vdW-DF-cx predicts that WNbTe4 (P-6m2, hexagonal) (remark: doubtful: it includes the strain energy of another functional's geometry) has a formation energy of -0.23 eV/atom.